crystal, space group, theory, remark, formation energy from the elements [eV atom⁻¹]
SrScGa2, Amm2, hybrid DFT (HSE06), doubtful: it includes the strain energy of another functional's geometry, -0.40
cubic spinel zinc germanate, -, r2SCAN+rVV10, -, -1.77